With MS1, we obtain for CeS$_4$Sn (P4/mmm, #123) (remark: doubtful: the cell and its end members may not have kept one structure) a formation energy referenced to the Fm$\bar{3}$m phases of CeS$_2$ and SnS$_2$ of 12.93 meV per atom.
Calculations on PtS$_4$Se$_2$Ta$_2$ (C2/m, #12) with rVV10 yield a formation energy from the elements of -0.86 eV atom⁻¹.
With PBEsol, we obtain for the (11-20) surface of PtAgBi6 (R-3) (10.5 Å film) a density of states within about 0.2 eV of the Fermi energy of 0.488 states/eV per atom.
Calculations on Zr substituting for Bi in Cu3BiSe4 (I-42m) (1 in 4) with PET-OMAD-S (machine-learned potential) yield a substitutional energy of -2.38 eV.
With r2SCAN, we obtain for a (110) film of Ta8Zn (about 14 Å thick, with Nb for the outermost Ta) a density of states within about 0.2 eV of the Fermi energy of 0.900 states/eV per atom.
Calculations on C$_4$Hf$_2$N$_4$TiZr$_5$ (C2/m, #12) with HISS yield a theoretical electronic band gap of 0.00 eV.
Calculations on the (110) surface of TiNiSb (F-43m) (10.4 Å film) with v2-sregTM yield a density of states within about 0.2 eV of the Fermi energy of 0.624 states/eV per atom.
With LDA, we obtain for Ti substituting for Mo in wolframite-type NiMoO4 (P2/c) (1 in 8) (remark: not the ground state) a total spin magnetic moment of the cell of 14.1 μ_B and a highest spin magnetic moment among all atomic sites of 1.439 μ_B.
With r²SCAN+D3(BJ), we obtain for GeSe$_2$ (germanium diselenide) (C2/m, #12) a lattice parameter a of 11.11 angstrom, a lattice constant b of 6.133 angstrom and a cell parameter along the c axis of 6.213 angstrom.
Calculations on a praseodymium dopant on a lanthanum site (Pr$_{La}$) in BiLa$_3$O$_6$ (R$\bar{3}$, #148) (site fraction 1/12) with HSE06 (remark: doubtful) yield a theoretical maximum bandgap in the neighbourhood of the Fermi energy of 3.861 eV and a theoretical energy gap between occupied and unoccupied states of 3.861 eV.
With HSE06, we obtain for an AgY$_3$Zn$_2$(101) slab (P4/mmm, #123) (6.7 Å thick layer) a theoretical electronic band gap of 0.00 eV.
Calculations on a HfP$_2$Sr(11$\bar{2}$0) slab (R3m, #160) (11.5 Å thick layer) with PBEsol yield an E$_{vac}$ − E$_F$ of 3.47 eV.
Calculations on neutral gold on the silver site (Au$_{Ag}$) (site 3 of 3) in Ag$_3$Au$_4$Bi (Pmma, #51) (relative to the pure elements, supercell of 32 atoms) with r2SCAN (remark: doubtful: the cell, or its vacuum, may be too small for this result) yield a formation energy of -0.02 eV.
Calculations on the (10-10) surface of Y2IrGa3 (P63/mmc) (9.4 Å film) with HSE06 yield a density of states within about 0.2 eV of the Fermi energy of 0.373 states/eV per atom.
With LDA, we obtain for a bismuth dopant on a titanium site (Bi$_{Ti}$) in L12 Rh$_3$Ti (25% Bi doping) a density of states within about 0.4 eV of the Fermi energy of 0.787 states/eV per atom.
Calculations on LaCrO3 (R-3c) with r2SCAN yield a highest spin magnetic moment among all atomic sites of 2.743 μ_B. In the lab, LaCrO3 (perovskite, Pnma) shows an ordered moment of 2.8 μB (for Cr).
With HSE06, we obtain for rhombohedral vanadium sesquioxide a highest spin magnetic moment among all atomic sites of 1.639 μ_B. Measurements on it find an ordered moment of 1.2 μB (for V).
Calculations on Sc5SiSe4 (I4/m) with LDA yield a formation energy from the elements of -1.64 eV atom⁻¹.
Calculations on La$_4$Ni$_3$PtSn$_2$ (Cm, #8) with MACE-MPA-0 (machine-learned potential) yield a Γ-point frequency of the computational cell's topmost phonon branch of 142.9 cm⁻¹ and a formation energy referenced to the Cmmm phases of La$_2$Ni$_2$Sn and La$_2$Pt$_2$Sn of -7.529 meV per atom.
With rev-vdW-DF2, we obtain for ScZrRh2 (Fm-3m) (remark: doubtful: it includes the strain energy of another functional's geometry) a formation energy from the elements of -0.90 eV atom⁻¹.
Calculations on a neutral native arsenic interstitial (As$_{i}$) in Al$_3$As$_3$InSb (R3m, #160) (relative to the pure elements, supercell of 32 atoms) with HSE06 (remark: doubtful: it includes the strain energy of another functional's geometry) yield a formation energy of 3.19 eV.
With LDA, we obtain for the (010) surface of SrTaF7 (P21/m) (7.2 Å film) an IP of 9.57 eV.
Calculations on Mg4La2PtAg (Amm2) with r2SCAN yield a lattice parameter a of 8.306 angstrom, a lattice constant b of 4.461 angstrom and a cell parameter along the c axis of 10.52 angstrom.
With LDA, we obtain for BaMgAg2In (I-4m2) a density of states within about 0.4 eV of the Fermi energy of 0.577 states/eV per atom.
With PBEsol+DMFT, we obtain for a hafnium dopant on a niobium site (Hf$_{Nb}$) (8-fold site) in Fe$_7$Nb$_6$ (R$\bar{3}$m, #166) (16.7% Hf doping) a maximum long-time d-shell magnetic moment in the paramagnetic phase of 0.780 μ_B and a highest instantaneous on-site magnetic moment of the d electrons of 1.946 μ_B.
With rev-vdW-DF2, we obtain for a HNSr(110) slab (I4mm, #107) (10.6 Å thick layer) an IP of 2.58 eV.
With AK13, we obtain for a neutral interstitial helium atom (He$_{i}$) in HfO$_7$Si$_2$V (C2, #5) (33-atom supercell) a total spin magnetic moment of the cell of 9 μ_B and a highest spin magnetic moment among all atomic sites of 2.780 μ_B.
Calculations on a neutral missing lanthanum atom (V$_{La}$) in double perovskite CoLa$_2$O$_6$Pt (40-atom supercell) with r²SCAN+rVV10 yield a total spin magnetic moment of the cell of 15 μ_B and a highest spin magnetic moment among all atomic sites of 2.823 μ_B.
With HSE06, we obtain for neutral zinc on the palladium site (Zn$_{Pd}$) in Pd$_4$YZn$_8$ (C2/m, #12) (26-atom supercell) a density of states within about 0.4 eV of the Fermi energy of 0.359 states/eV per atom.
With PBEsol, we obtain for a Sn$_2$V(11$\bar{2}$0) slab (P6$_4$22, #181) (11.3 Å thick layer) (remark: doubtful) an E$_{vac}$ − E$_F$ of 4.10 eV.
Calculations on an isolated sheet of UB$_2$O$_6$ (uranyl metaborate) with PBEsol yield an electron affinity of 5.43 eV.
Calculations on an AlCaCuZn(11$\bar{2}$0) slab (R3m, #160) (8.5 Å thick layer) with r²SCAN+D3(BJ) yield a density of states within about 0.2 eV of the Fermi energy of 0.457 states/eV per atom.